When Ba2Cd2Bi2Te (R-3m) is calculated with DFT (PBE), the ΔEf is -0.83 eV/atom.
We ran DFT (PBE) on LiGd2VO6 (P21/c) and found that its volume is 11.4 Å³ per atom.
When BiAlIrO6 (P-31c) is calculated with r2SCAN meta-GGA, the net magnetic moment μ is 0.00 μ_B/atom.
We ran DFT (PBE) on tetragonal TiBe12 and found that its density is 2.33 g cm⁻³, its E_hull (compound itself excluded from the hull) is 0 meV atom⁻¹, its E_coh is 4.00 eV/atom and its N(EF) is 0.23 per eV per atom. Experimentally, it has a density of 2.26 g/cm³ (X-ray density).
We ran r2SCAN meta-GGA on Mn2Se3 (R-3c) and found that its volume is 21.1 Å³ per atom.
We ran r2SCAN meta-GGA on YMn7O12 (Im-3) and found that its largest atomic magnetic moment is 3.43 μ_B, its magnetic polarization J is 1.61 T, its magnitude of the spin polarisation of the Fermi-level density of states is 100 % and its E(lowest non-FM order) − E(FM) is 6 meV per magnetic atom.
When Li2IrO4 (P2/c) is calculated with r2SCAN meta-GGA, the largest atomic magnetic moment is 0.90 μ_B, the magnetic polarization J is 0.00 T and the E(lowest non-FM order) − E(FM) is -139 meV per magnetic atom.
We ran r2SCAN meta-GGA on Mn3Co7Ni2Ge4 (R-3m) and found that its net magnetic moment μ is 1.27 μ_B/atom.